Computed values

We ran PBEsol on the point defect Si(Ge) (9-fold site) in Co2CuGe2 [P2/c, #13] (1 out of 12) (remark: doubtful: it relaxed to a cell whose proportions differ from the given one's by over 8%) and found that its density of electronic states g(E) within roughly 0.4 eV on either side of the Fermi level is 0.599 states/eV per atom, its spin polarization ratio near the Fermi energy is -4.14 %, its cell spin magnetic moment is 2.399 μB and its maximum local spin moment is 0.280 μB. When the neutral point defect Va(P) in Al5N4P [I-4m2, #119] (50-atom host supercell) is calculated with LDA, the density of electronic states g(E) within roughly 0.4 eV on either side of the Fermi level is 0.123 states/eV per atom. We ran r2SCAN+rVV10 on a neutral Mn-on-Ge antisite in Mn2NiGe [P4/mmm] (32-atom cell) and found that its density of electronic states g(E) within roughly 0.4 eV on either side of the Fermi level is 0.636 states/eV per atom, its spin polarization ratio near the Fermi energy is -25.45 %, its cell spin magnetic moment is 64.75 μB and its maximum local spin moment is 3.765 μB. When PtMo12Ge3 [Pmmm, #47] is calculated with HISS, the density of electronic states g(E) within roughly 0.4 eV on either side of the Fermi level is 0.391 states/eV per atom.